With PET-OMat-S (machine-learned potential), we obtain for neutral As on the Ti site in Cu₄TiP₂As₂ (P4/mmm) (36-atom cell, from the pure elements) an energy of formation of 3.36 eV. Calculations on a (0 1 0) slab of YCN (C2/m) (9.3 Å film) with r2SCAN meta-GGA yield an E_surf of 1.34 J m-2.